{"formula": "TiVNi2Si4", "sg": "#123", "xc": "TASK", "DOS near EF (about ±0.2 eV) [states/eV per atom]": 0.435, "spin polarization P close to the Fermi level [%]": 9.01, "maximum local spin moment [μ_B]": 1.298}
{"formula": "YNiAs", "sg": "#194", "xc": "GGA-PBEsol", "DOS near EF (about ±0.2 eV) [states/eV per atom]": 0.438}
{"formula": "TiTaGe", "sg": "#139", "xc": "vdW-DF-C09", "DOS near EF (about ±0.2 eV) [states/eV per atom]": 0.566}
{"formula": "Ti2Te", "sg": "#194", "xc": "optB88-vdW", "DOS near EF (about ±0.2 eV) [states/eV per atom]": 0.821}
{"formula": "Hf2CCd", "sg": "#160", "xc": "GGA-PBEsol", "DOS near EF (about ±0.2 eV) [states/eV per atom]": 0.562, "average Fermi velocity [10⁵ m/s]": 3.540, "modulus of rigidity (Hill average) [GPa]": 39.28, "E_VRH [GPa]": 106.6, "c11 [GPa]": 240.2, "c12 [GPa]": 100.6}
{"formula": "Ag4Al", "sg": "#71", "xc": "r²SCAN", "DOS near EF (about ±0.2 eV) [states/eV per atom]": 0.232, "modulus of rigidity (Hill average) [GPa]": 30.09, "E_VRH [GPa]": 82.61, "νH": 0.373, "longitudinal acoustic velocity (polycrystalline average) [km s⁻¹]": 4.045, "shear sound speed (polycrystalline) [km s⁻¹]": 1.823}
{"formula": "Ni2WCu", "sg": "P4/mmm", "xc": "rMS-RPBEl", "DOS near EF (about ±0.2 eV) [states/eV per atom]": 0.561, "average Fermi velocity [10⁵ m/s]": 4.251}
{"formula": "AuGaSSe", "sg": "#160", "case": "with the lattice vectors of InGaSSe", "xc": "r2SCAN+D3(BJ)", "DOS near EF (about ±0.2 eV) [states/eV per atom]": 0.560}
{"formula": "SrPt2Zn3", "sg": "#191", "case": "[11-20], [1-100] shear strain component = +3.38%", "xc": "TM", "DOS near EF (about ±0.2 eV) [states/eV per atom]": 0.354, "E_strained − E_unstrained [meV atom⁻¹]": 3.049, "τ [GPa]": 1.618}
{"formula": "La2AuCu", "sg": "#123", "xc": "GGA-PBEsol", "DOS near EF (about ±0.2 eV) [states/eV per atom]": 0.968, "average Fermi velocity [10⁵ m/s]": 4.084, "modulus of rigidity (Hill average) [GPa]": 19.59, "E_VRH [GPa]": 53.35, "c11 [GPa]": 92.25, "c12 [GPa]": 55.42}
{"formula": "PdTa2S4Se2", "sg": "#12", "xc": "DFT-LDA", "DOS near EF (about ±0.2 eV) [states/eV per atom]": 0.160}
{"formula": "Cr3Si", "sg": "Fm-3m", "case": "-1.6% uniaxial strain along [001]", "xc": "r2SCAN-L", "remark": "doubtful", "DOS near EF (about ±0.2 eV) [states/eV per atom]": 0.495, "average Fermi velocity [10⁵ m/s]": 2.808, "spin polarization P close to the Fermi level [%]": -80.76, "maximum local spin moment [μ_B]": 1.621, "E_strained − E_unstrained [meV atom⁻¹]": 2.062, "σ_uniaxial (tensile > 0) [GPa]": -3.865}